{"compound": "NbAlSn2O6", "space_group": "Pmm2", "method": "r2SCAN+rVV10", "remark": "doubtful", "electron effective mass [m_0]": 0.96}
{"compound": "TaS", "space_group": "P63/mmc", "method": "HSE06", "remark": "without LO-TO splitting", "highest Γ-point phonon frequency [cm⁻¹]": 393}